Formula & Method & d$_{NN}$(Hf–O) [Å] & Spring constant for stretching between hafnium and the closest oxygen atom [eV/Å²] & Interatomic distance r_Hf–O (2nd nearest O) [Å] & Radial Hf–O force constant k$_r$ (2nd closest neighbouring O atom) [eV/Å²] & Hf–O distance (3rd to 4th nearest O atoms) [Å] & k$_{stretch}$(Hf–O) for the 3rd–4th nearest O [eV/Å²] \\
\hline
baddeleyite-type HfO$_2$ & hybrid DFT (HSE06) & 2.03 & 7.2 & 2.04 & 6.5 & 2.12 & 4.0 \\